When the indium scandium nitride InScN2 (P-3m1) (P-3m1 order with 25% unlike pairs) is calculated with r²SCAN, the energy relative to the P-3m1 order with 50% unlike pairs is -8.031 meV/atom.